When the transition state of the gas-phase oxidative addition Pt(CH3)2(cod) + GeH4 → PtH(GeH3)(CH3)2(cod) (singlet path; cod: 1,5-cyclooctadiene) is calculated with ωB97X-D3(BJ), the Ge-H distance (breaking bond) is 1.65 Å, the Ge-H Mayer bond order (breaking bond) is 0.67, the Pt-Ge distance (forming bond) is 2.71 Å, the Pt-Ge Mayer bond order (forming bond) is 0.36, the Pt-H distance (forming bond) is 1.79 Å and the Pt-H Mayer bond order (forming bond) is 0.26.
We ran ωB97X-D3(BJ) on the gas-phase ligand exchange GeH3Cl + AlH3 → GeH4 + AlH2Cl and found that its Ge-H distance (new bond in the first product) is 1.53 Å, its Ge-H Mayer bond order (new bond in the first product) is 0.96, its Hirshfeld charge on the Ge in the first product is 0.24 e, its Al-Cl distance (new bond in the second product) is 2.10 Å, its Al-Cl Mayer bond order (new bond in the second product) is 1.18 and its Hirshfeld charge on the Al in the second product is 0.52 e.
When the transition state in the aqueous cleavage of the Ge-H bond of GeH3-H by HF with H3O⁺ (3 further explicit waters, etchant at 1 mol/L, its parts already together, direct path with no adduct; at this point: Ge-F forms, Ge-H breaks and 3 H transfers) is calculated with B3LYP-D4/C-PCM, the Ge-H distance (bond to the leaving group) is 1.770 Å, the magnitude of the imaginary frequency is 887 cm-1, the Ge-F distance (forming bond) is 2.121 Å and the angle between the forming bond and the bond to the leaving group is 178 degrees.
We ran B3LYP-D4/C-PCM on the intermediate in the aqueous cleavage of the Ge-H bond of Ge(SiH3)3-H (a cluster model of SiGe) by OH⁻ with N(CH3)4⁺ (3 further explicit waters, etchant at 1 mol/L, its parts already together, direct path with no adduct; at this point: with the bond broken and a new group on the center) and found that its Ge-H distance (bond to the leaving group) is 3.417 Å, its Ge-O distance (new bond) is 1.839 Å and its angle between the new bond and the bond to the leaving group is 40 degrees.